First-principles data

With r²SCAN+rVV10, we obtain for antipolar orthorhombic (Pbca) ZrO2 with Y on 6.25% of the cation sites and F on 3.12% of the anion sites (stress-free, one quasi-random Zr30Y2O62F2 cell) an effective coordination number of fluorine of 3.0 and an average bond length of F of 2.225 angstrom.